DFT results

Formula; Space group; Method; Result
In5N3; P3m1; r2SCAN+rVV10, from the Fermi surface; ⟨ħω_p⟩ 3.75 eV
ThFe₃Co₂; No. 191; r2SCAN, from the Fermi surface; ⟨ħω_p⟩ 3.77 eV
Ir₄CdB₃; No. 47; r2SCAN, from the Fermi surface; ⟨ħω_p⟩ 5.23 eV
Y3Sc2Si3; P63/mcm; r2SCAN, from the Fermi surface; ⟨ħω_p⟩ 1.86 eV
YNi2Si2; I4/mmm; r2SCAN, from the Fermi surface; ⟨ħω_p⟩ 5.07 eV
BaW₂P₂; No. 38; r2SCAN, from the Fermi surface; ⟨ħω_p⟩ 1.90 eV
LaCuP₂; No. 139; r2SCAN+rVV10, from the Fermi surface; ⟨ħω_p⟩ 4.70 eV
RbIr₄P₃; No. 123; r2SCAN, from the Fermi surface; ⟨ħω_p⟩ 3.98 eV
Sr₂Ga₂Se; No. 166; r2SCAN+rVV10, from the Fermi surface; ⟨ħω_p⟩ 2.53 eV
Sn₃Sb₅; No. 164; r2SCAN, from the Fermi surface; ⟨ħω_p⟩ 3.57 eV
CaTe₂Br; No. 63; a sum over the Fermi surface (r2SCAN on LDA's structure, without spin-orbit coupling); "⟨ħω_p⟩ 6.71 eV; smallest principal value of the plasma frequency tensor 0.13 eV; largest principal plasma frequency 8.23 eV; rms Fermi velocity 17.45 10⁵ m/s; bulk resistivity times mean free path, ρ0λ 19.1 10⁻¹⁶ Ω m²; best-axis ρλ product 12.7 10⁻¹⁶ Ω m²"
Nb₃AsTe₃; No. 176; r2SCAN+rVV10, from the Fermi surface; ⟨ħω_p⟩ 1.68 eV